Simulation summary

According to HLE17, monoclinic Ca₄O₃F₂ (space group C2/m, #12) has a calculated electronic band gap of 5.08 eV.
At the SCAN level, L21 MnCo₂Si (+4.5% biaxial strain in the (110) plane) shows a calculated electronic band gap of 0.00 eV. In the lab, unstrained MnCo2Si (full-Heusler, Fm-3m) shows a band gap of 0 eV (metallic, no gap).
According to LDA, HfIrSn (space group F-43m) has a density of states within about 0.2 eV of the Fermi energy of 1.317 states/eV per atom and a Fermi-surface average of vF of 2.637 10⁵ m/s.
At the LDA (VWN) level, tetragonal Rh₄Ni (space group I4/m, #87) shows a density of states within about 0.2 eV of the Fermi energy of 1.523 states/eV per atom.
According to LDA, cubic CaAgRhH₆ (space group F-43m, #216) (-0.75% uniaxial strain along [001]) has a calculated electronic band gap of 1.88 eV.
At the optB88-vdW level, orthorhombic Ga₅Sb₃Te₃ (space group Pmm2, #25) shows a calculated electronic band gap of 0.00 eV.
At the PBEsol level, monoclinic Zn₄Hg₂Se₄TeS (space group Cm, #8) shows a G_VRH of 21.16 GPa, a Young's modulus E in the Hill approximation of 56.39 GPa, a Poisson's ratio νH in the Hill approximation of 0.332, a polycrystalline P-wave velocity of 3.634 km/s, a transverse sound velocity vt of the polycrystalline aggregate of 1.821 km/s and a Debye temperature from elastic wave velocities of 208.9 K.
At the PET-OMat-S (machine-learned potential) level, orthorhombic HfNbSi (space group Ima2, #46) shows a G_VRH of 92.52 GPa, a Young's modulus E in the Hill approximation of 232.1 GPa, a Poisson's ratio νH in the Hill approximation of 0.255, a polycrystalline P-wave velocity of 5.444 km/s, a transverse sound velocity vt of the polycrystalline aggregate of 3.124 km/s and a Debye temperature from elastic wave velocities of 398.0 K.
At the r2SCAN level, Zr4CN (space group Cmmm) shows an average volume per atom of 16.6 Å^3/atom.
At the HSE06 level, monoclinic Cd₂I₃Cl₃ (space group C2, #5) shows a calculated lowest direct band-gap energy E_dir of 3.538 eV.
At the SevenNet-l3i5 (machine-learned potential) level, orthorhombic Ta₂NbB₄ (space group Immm, #71) shows a bulk modulus of 279 GPa.
According to HSE06, tetragonal CuHg₂GaS₄ (space group I-4, #82) has a calculated electronic band gap of 1.02 eV.
According to DD-r²SCANH, cubic Mg₄HfSiO₈ (space group F-43m, #216) has a calculated lowest direct band-gap energy E_dir of 8.033 eV.
According to DD-r²SCANH, rhombohedral GaAl₃SbAs₃ (space group R3m, #160) has a calculated electronic band gap of 1.27 eV.
At the r2SCAN level, wurtzite aluminum arsenide (space group P6₃mc, #186) (at 2 GPa) shows a (V − V0)/V0 of -2.455 %.
At the r2SCAN level, orthorhombic PdAg₂Ga (space group Fmmm, #69) shows a density of states within about 0.4 eV of the Fermi energy of 0.285 states/eV per atom and a largest normal-mode wavenumber at the simulation cell's Brillouin-zone center of 215.4 1/cm.